ScMnPd6 (P4/mmm)
functional: r²SCAN
net magnetic moment μ: 0.00 μB per atom

YMnSn2 (Pbam)
functional: r²SCAN
net magnetic moment μ: 0.94 μB per atom

CrMnCo2 (I4/mmm)
functional: r²SCAN
net magnetic moment μ: 0.00 μB per atom

LaMn4Ga8 (I4/mmm)
functional: r²SCAN
net magnetic moment μ: 0.00 μB per atom

NiPt2Zn (P4/mmm)
functional: r²SCAN
net magnetic moment μ: 0.30 μB per atom

AgNi3O2F6 (P-3m1)
functional: r2SCAN+U
net magnetic moment μ: 0.25 μB per atom

YBiIrO6 (P-31c)
functional: r²SCAN
net magnetic moment μ: 0.00 μB per atom

Zr4MnCu3 (P4/mmm)
functional: r²SCAN
net magnetic moment μ: 0.05 μB per atom